DFT results

- gaseous Ru(acac)2(NH2)2(CO), acac: acetylacetonate: ωB97M-V//ωB97X-D3(BJ) (remark: a species has a lower, rearranged form) singlet–triplet splitting E(T) − E(S) 37.6 kJ mol⁻¹